Calculated properties

Crystal  System  Method  Remark  Defect level (+2/0) above EV of a-Al₂O₃ [eV]
V_O near the a-Al₂O₃/a-SiO₂ interface  distance to interface 1 = 0.6 Å, in a-Al₂O₃, nearest neighbors 1 × Al, 1 × Si  TASK  one site in one model; a lower structure may be missing; the same calculation in HSE06 missed its lab check  1.93